Calculated properties

With SOGGA, we obtain for WN [P-62m] a density of states within about 0.2 eV of the Fermi level of 0.799 states/eV per atom.
With r2SCAN meta-GGA, we obtain for Au [R-3m] a density of states within about 0.2 eV of the Fermi level of 0.278 states/eV per atom, a mean Fermi velocity of 13.67 10⁵ m/s, a Drude plasma energy (mean over directions) of 8.995 eV, a Drude plasma energy (in the basal plane) of 9.059 eV, a Drude plasma energy (along c) of 8.865 eV and a resistivity times mean free path, ρλ (mean over directions) of 8.564 10⁻¹⁶ Ω m². Experimentally, Au (Fm-3m) has a plasma energy of 9.02 eV (Drude fit to measurements, epsilon infinity taken as 1) and a plasma energy of 9.1 eV (Drude model parameter).
Calculations on ScCu2In3 [P6/mmm] with DFT (PBEsol) yield a density of states within about 0.2 eV of the Fermi level of 0.372 states/eV per atom.
Calculations on PtNiSi [P3m1] (under uniaxial strain of +1.2% in the [1-100] direction) with HSE06 hybrid DFT yield a density of states within about 0.2 eV of the Fermi level of 0.294 states/eV per atom, an energy relative to the unstrained cell of 1.084 meV/atom and a uniaxial stress, positive in tension of 1.940 GPa.
With DFT (PBEsol), we obtain for V3Pb [Cmcm] (fixed Ti3Pb cell) a density of states within about 0.2 eV of the Fermi level of 1.225 states/eV per atom.
Calculations on K2RuO2F [P-3m1] with BEEF-vdW yield a density of states within about 0.2 eV of the Fermi level of 0.562 states/eV per atom, a spin polarisation near the Fermi level of -72.33 % and a largest spin moment on one atom of 0.742 μB.
Calculations on W2GaC [P63/mmc] (at 4.5 GPa) with revTPSS yield a density of states within about 0.2 eV of the Fermi level of 0.545 states/eV per atom.
With rMS-RPBEl, we obtain for Ru2AlSi2 [P-3m1] (on the lattice of Co2AlSi2) a density of states within about 0.2 eV of the Fermi level of 0.469 states/eV per atom.
With DFT-LDA, we obtain for Sn2Si [P-3m1] a density of states within about 0.2 eV of the Fermi level of 0.173 states/eV per atom.
With r²SCAN+SOC, we obtain for LaHf3 [P-6m2] a density of states within about 0.2 eV of the Fermi level of 0.958 states/eV per atom and a mean Fermi velocity of 2.718 10⁵ m/s.
Calculations on NbPd2Al [P4/mmm] (at p = 2 GPa) with HSE06 hybrid DFT yield a density of states within about 0.2 eV of the Fermi level of 0.480 states/eV per atom and a mean Fermi velocity of 5.656 10⁵ m/s.
Calculations on zinc-blende CoN (at p = 12 GPa) with DFT (PBEsol) yield a density of states within about 0.2 eV of the Fermi level of 0.678 states/eV per atom and a mean Fermi velocity of 5.192 10⁵ m/s.
With LDA (VWN), we obtain for TiNi2Si2 [I4/mmm] a density of states within about 0.2 eV of the Fermi level of 0.775 states/eV per atom.
Calculations on ZrPd2Au [I4/mmm] (at p = 20 GPa) with r2SCAN meta-GGA yield a density of states within about 0.2 eV of the Fermi level of 0.292 states/eV per atom and a mean Fermi velocity of 6.446 10⁵ m/s.
With HSE06 hybrid DFT, we obtain for Sn2S2SeTe [P3m1] (on the lattice of Ti2S2SeTe) a density of states within about 0.2 eV of the Fermi level of 0.278 states/eV per atom.
With DFT (PBEsol), we obtain for YCuMnGe2 [I-4m2] (under uniaxial strain of -1.5% in the [110] direction) a density of states within about 0.2 eV of the Fermi level of 0.530 states/eV per atom, a spin polarisation near the Fermi level of -24.11 %, a largest spin moment on one atom of 2.862 μB, an energy relative to the unstrained cell of 1.621 meV/atom and a uniaxial stress, positive in tension of -2.116 GPa.
With SCAN+rVV10, we obtain for NbSe2 [P6_3/mmc] a density of states within about 0.2 eV of the Fermi level of 0.582 states/eV per atom.
With optB86b-vdW, we obtain for ZnZr2N [R3m] (fixed MgZr2N cell) a density of states within about 0.2 eV of the Fermi level of 0.716 states/eV per atom and a mean Fermi velocity of 3.111 10⁵ m/s.
Calculations on YPt5 [F-43m] (fixed YAu5 cell) with r²SCAN+SOC yield a density of states within about 0.2 eV of the Fermi level of 0.921 states/eV per atom.
Calculations on Y3Zn2Ga [P4/mmm] with r2SCAN meta-GGA yield a density of states within about 0.2 eV of the Fermi level of 0.751 states/eV per atom.
Calculations on CaZnSn [P63/mmc] (on the lattice of BaZnSn) with r2SCAN meta-GGA yield a density of states within about 0.2 eV of the Fermi level of 0.293 states/eV per atom, a Drude plasma energy (mean over directions) of 1.828 eV, a Drude plasma energy (in the basal plane) of 2.057 eV, a Drude plasma energy (along c) of 1.250 eV, a resistivity times mean free path, ρλ (mean over directions) of 64.18 10⁻¹⁶ Ω m² and a resistivity times mean free path, ρλ (in the basal plane) of 55.86 10⁻¹⁶ Ω m².
With DFT-LDA, we obtain for Ag2ZrP2 [P-3m1] a density of states within about 0.2 eV of the Fermi level of 0.126 states/eV per atom.
With r2SCAN meta-GGA, we obtain for Mg3ZrCu4 [Im-3m] a density of states within about 0.2 eV of the Fermi level of 0.750 states/eV per atom.
Calculations on V4GaGeC2 [P-6m2] with DFT-LDA yield a density of states within about 0.2 eV of the Fermi level of 0.517 states/eV per atom.
Calculations on Hf2ZnN [P6_3/mmc] (at p = 1.5 GPa) with rev-vdW-DF2 yield a density of states within about 0.2 eV of the Fermi level of 0.387 states/eV per atom.
Calculations on Ti2HfZn [I4/mmm] (fixed Ti2NbZn cell) with HSE06 hybrid DFT yield a density of states within about 0.2 eV of the Fermi level of 0.639 states/eV per atom and a mean Fermi velocity of 2.856 10⁵ m/s.
Calculations on ScCo2Ag [P4/mmm] with r2SCAN meta-GGA yield a density of states within about 0.2 eV of the Fermi level of 0.603 states/eV per atom, a mean Fermi velocity of 3.397 10⁵ m/s, a spin polarisation near the Fermi level of -49.53 % and a largest spin moment on one atom of 1.479 μB.
With LDA (VWN), we obtain for Ti2PdAu [Fm-3m] (fixed Sc2PdAu cell) a density of states within about 0.2 eV of the Fermi level of 1.918 states/eV per atom, a mean Fermi velocity of 2.344 10⁵ m/s, a spin polarisation near the Fermi level of 9.62 % and a largest spin moment on one atom of 0.164 μB.
Calculations on PtRhCuAl [P4_2/mmc] with DFT (PBEsol) yield a density of states within about 0.2 eV of the Fermi level of 0.497 states/eV per atom, a shear modulus (Hill average) of 79.70 GPa, a Young's modulus (Hill average) of 213.2 GPa, an elastic constant C11 of 367.1 GPa, an elastic constant C12 of 106.1 GPa and an elastic constant C13 of 183.8 GPa.
With MS1, we obtain for Ba4SnP [P4/mmm] (fixed Sr4SnP cell) a density of states within about 0.2 eV of the Fermi level of 0.625 states/eV per atom.
With PBEsol+SOC, we obtain for TaRhCo4 [F-43m] a density of states within about 0.2 eV of the Fermi level of 1.619 states/eV per atom, a largest spin moment on one atom of 1.298 μB and a largest orbital moment on one atom, in size of 0.076 μB.
With OFR2, we obtain for ZrPd2In [Fm-3m] a density of states within about 0.2 eV of the Fermi level of 0.659 states/eV per atom and a mean Fermi velocity of 4.211 10⁵ m/s.